DFT results

1. tetragonal Fe3Pt [I4/mmm, tetragonal], (100) slab, 9.1 Å film: HISS calculated bandgap 0.00 eV
2. SrAl2Te4 [I422]: PBEsol enthalpy of formation -0.80 eV atom⁻¹
3. rhombohedral Ag8Cu [R-3, rhombohedral], (0001) slab, 6.9 Å film: r2SCAN (remark: doubtful) vacuum work function 4.45 eV
4. trigonal Sc2S3 [P-3m1, trigonal]: LDA direction-averaged hole mass mh (harmonic mean) 0.837 m0
5. CsTiSeS2 [P-1], (110) surface, 3.4 Å film: LDA (remark: doubtful: it includes the strain energy of another functional's geometry) γ_surf 0.75 J m-2
6. tetragonal YSc3Cu4 [P4/mmm, tetragonal], neutral missing Sc atom (site 3 of 3), 32-atom cell: LDA density of states within about 0.4 eV of the Fermi energy 0.848 states/eV per atom
7. trigonal Nb6C5N [P-31m, trigonal], neutral missing C atom (site 1 of 3), 36-atom cell, from the pure elements: MS2 (remark: doubtful: it includes the strain energy of another functional's geometry) formation energy E_f 0.10 eV
8. CuAgCdGeSe2Te2 [P1]: PBEsol (remark: doubtful: the gap is so narrow that the bands may be crossed or inverted) calculated bandgap 0.02 eV
9. monoclinic HfPt2S2Se4 [C2/m, monoclinic], two-dimensional structure, 2 layers: rev-vdW-DF2 electron effective mass 0.71 m0
10. rhombohedral TiTa2Ru4Al [R-3m, rhombohedral], (11-20) slab, 4.3 Å film: r2SCAN+SOC (remark: doubtful: it includes the strain energy of another functional's geometry) γ_surf 2.56 J m-2
11. trigonal SrBeSbH [P3m1, trigonal], (11-20) slab, 4.2 Å film: r2SCAN ionization potential (IP) 4.43 eV
12. orthorhombic Y6CoCu5 [Immm, orthorhombic], (001) slab, 7.2 Å film: HSE12 (remark: doubtful) density of states within about 0.2 eV of the Fermi energy 0.592 states/eV per atom
13. rhombohedral Pt3Ag [R-3m, rhombohedral], (11-20) slab, 5.5 Å film: v2-sregTM density of states within about 0.2 eV of the Fermi energy 1.405 states/eV per atom
14. pyrite-type PtP2 [Pa-3], Ni substituting for Pt, 1 in 8: SCAN calculated widest band gap in the vicinity of the Fermi level 0.669 eV, calculated gap between the highest occupied and lowest unoccupied levels 0.669 eV
15. Ga8AsSb7 [P2], neutral Sb-on-Ga antisite (site 2 of 4), 32-atom cell: PBEsol calculated gap between the highest occupied and lowest unoccupied levels 0.000 eV
16. monoclinic ZrSe2I2 [C2/m, monoclinic], two-dimensional structure, 3 layers: HSE03+SOC conduction band minimum below the vacuum level 4.30 eV